[transition-state theory on rev-vdW-DF2//r2SCAN+rVV10] clean Si₀.₅Ge₀.₅(001)-(2×1), reaction SiH4(g) → SiH3* + H* (dissociative adsorption) at the two atoms of one dimer (bare Si and bare Si), 2.46 nm² surface cell (remark: r2SCAN+rVV10 missed its lab check on barriers; one random arrangement of the alloy): common logarithm of the barrier-crossing frequency per free site, in s⁻¹, from the gas at 1 Torr and 400 °C = 2.1, common logarithm of the barrier-crossing frequency per free site, in s⁻¹, from the gas at 1 Torr and 600 °C = 2.3, common logarithm of the barrier-crossing frequency per free site, in s⁻¹, from the gas at 1 Torr and 800 °C = 2.5, common logarithm of the barrier-crossing frequency per free site, in s⁻¹, from the gas at 1 Torr and 1000 °C = 2.6, log10 of the surface reaction rate constant in s⁻¹, starting from the adsorbed state, at 400 °C = 8.8, log10 of the surface reaction rate constant in s⁻¹, starting from the adsorbed state, at 600 °C = 9.6
[transition-state theory on RPBE//r2SCAN+rVV10] Si(100)-(2×1), with one F on each dimer atom, etch step F2(g) → F (on a further Si and a further Si) + F (on a further Si), with the surface's Si-Si parted (the first reaction of F2 near the Si-Si back bond of (*Si)SiF3; once the site has reacted with 2 F2; Ge in place of one of the site's Si neighbours), 1.18 nm² cell (remark: r2SCAN+rVV10 missed its lab check on barriers; another bond may react more easily; the saddle may be that of another motion): log10 of the gas-surface reaction rate per open site in s⁻¹ at 1 Torr and 25 °C, gas phase as the initial state = -2.7, log10 of the gas-surface reaction rate per open site in s⁻¹ at 1 Torr and 250 °C, gas phase as the initial state = -0.2, log10 of the gas-surface reaction rate per open site in s⁻¹ at 1 Torr and 600 °C, gas phase as the initial state = 1.3
[transition-state theory on RPBE//r2SCAN+rVV10] H-saturated 4H-SiC(112̄0), reaction SiCl2(g) + H* → SiHCl2* (insertion in a surface bond) at a surface Si atom, 1.07 nm² surface cell (remark: not checked against measurements): common logarithm of the barrier-crossing frequency per free site, in s⁻¹, from the gas at 1 Torr and 1100 °C = -2.8, common logarithm of the barrier-crossing frequency per free site, in s⁻¹, from the gas at 1 Torr and 1350 °C = -2.1, common logarithm of the barrier-crossing frequency per free site, in s⁻¹, from the gas at 1 Torr and 1600 °C = -1.5
[transition-state theory on ωB97M-V//r2SCAN+rVV10 with a CCSD(T) cluster correction] amorphous SiO₂ (4.1 OH/nm²), etch step (*O)2Si(OH)2 + HF(g) → (*O)SiF(OH)2 + *OH (HF breaking the Si-O back bond), 1.45 nm² cell, Si site starting with 1.60, 1.63, 1.64 and 1.64 Å bonds to O (remark: r2SCAN+rVV10 missed its lab check on barriers; one patch of a glass that a learned potential made; one site of one small amorphous model; the surface is metastable, as it has a lower form): log10 of the gas-surface reaction rate per open site in s⁻¹ at 1 Torr and 25 °C, gas phase as the initial state = -7.6, log10 of the gas-surface reaction rate per open site in s⁻¹ at 1 Torr and 250 °C, gas phase as the initial state = -3.3, log10 of the gas-surface reaction rate per open site in s⁻¹ at 1 Torr and 600 °C, gas phase as the initial state = -0.9, log10 of the surface reaction rate constant in s⁻¹ at 25 °C, from the adsorbed state = -7.4, log10 of the surface reaction rate constant in s⁻¹ at 250 °C, from the adsorbed state = 1.0, log10 of the surface reaction rate constant in s⁻¹ at 600 °C, from the adsorbed state = 5.5
[transition-state theory on r2SCAN+rVV10] H-covered Ge(111), reaction AsH3(g) + H* → AsH2* + H2(g) (exchange with a surface group; the two bonds swap partners) at a surface Ge atom, 1.25 nm² cell (remark: not checked against measurements): common logarithm of the barrier-crossing frequency per free site, in s⁻¹, from the gas at 1 Torr and 300 °C = -11.1, common logarithm of the barrier-crossing frequency per free site, in s⁻¹, from the gas at 1 Torr and 400 °C = -9.0, common logarithm of the barrier-crossing frequency per free site, in s⁻¹, from the gas at 1 Torr and 500 °C = -7.4
[transition-state theory on ωB97M-V//r2SCAN+rVV10] aminated monoclinic HfO2(001), with 3.8 bridging NH2 and 3.8 bridging OH per nm², etch step *Hf + *OH + HF(g) → *Hf-F + H2O(g) (HF turning OH into H2O), 1.06 nm² cell (remark: not checked against measurements; the products lie above the transition state; the surface is metastable, as it has a lower form): log10 of the gas-surface reaction rate per open site in s⁻¹ at 1 Torr and 250 °C, gas phase as the initial state = 4.6, log10 of the gas-surface reaction rate per open site in s⁻¹ at 1 Torr and 600 °C, gas phase as the initial state = 3.5, log10 of the surface reaction rate constant in s⁻¹ at 25 °C, from the adsorbed state = 10.8, log10 of the surface reaction rate constant in s⁻¹ at 250 °C, from the adsorbed state = 11.2, log10 of the surface reaction rate constant in s⁻¹ at 600 °C, from the adsorbed state = 11.4